Formula; System; Theory; Remark; Energy relative to the preferred form with site symmetry mm2 [eV]; Mean nearest-neighbor distance of O [Å]; Displacement of O from the lattice site [Å]
Fd-3m germanium host with oxygen impurities at 3.12% occupancy of the Ge site (1.4×10²¹ cm⁻³); periodic array of neutral dopants, at the undoped r2SCAN lattice, second-lowest competing form, site symmetry -43m; DFT (r2SCAN); not checked against measurements; 0.34; 2.230; 0.00